Formula  Space group  Case  Functional  E − E_VBM of occupied surface states [eV]  Depth of empty surface states below the conduction band minimum [eV]  Isotropic part of the surface stress tensor (positive for tension) [N/m]
AgCoPtO4(110)  Imma, No. 74  top layer a half-occupied layer of Ag, then O  r2SCAN+U  0.30  0.54  0.5
cubic Y2O3(111)  -  top layer 3 O, then 3 O and 3 O  r2SCAN  0.52  0.51  0.8